DFT results

GGA-PBEsol gives the platinum palladium telluride PtPdTe4 in C2/m a Debye temperature derived from elastic moduli of 222.3 K.

GGA-PBEsol predicts that YScAsTe in R3m has a Debye temperature derived from elastic moduli of 332.9 K.

MACE-MPA-0 (machine-learned potential) gives BaSr2La4O9 in R3 a Debye temperature derived from elastic moduli of 251.2 K.

PET-OMAD-S (machine-learned potential) predicts that Nb3Ag in Fm-3m has a Debye temperature derived from elastic moduli of 254.6 K.

GGA-PBEsol gives the lanthanum gallium germanide La3Ga3Ge in Imm2 a Debye temperature derived from elastic moduli of 255.2 K.

PET-OMat-S (machine-learned potential) predicts that Mg2PbGe3Sn2Se8 in C2/m has a Debye temperature derived from elastic moduli of 255.2 K.

PET-OMat-S (machine-learned potential) gives Nb6AlGaC2 in Amm2 a Debye temperature derived from elastic moduli of 466.2 K.

r²SCAN gives the indium titanium oxide InTiO2 in C2/m a Debye temperature derived from elastic moduli of 425.1 K.

PET-OMat-S (machine-learned potential) predicts that InGa3P3As in Pm has a Debye temperature derived from elastic moduli of 348.5 K.

HSE gives MgZnSi2Sb2As2 in C2 a Debye temperature derived from elastic moduli of 304.9 K.

SevenNet-l3i5 (machine-learned potential) predicts that the magnesium mercury zinc sulfide MgHgZn2S4 in Cm has a Debye temperature derived from elastic moduli of 256.7 K.

PET-OMat-S (machine-learned potential) predicts that Fe3InSnPb in Amm2 has a Debye temperature derived from elastic moduli of 281.0 K.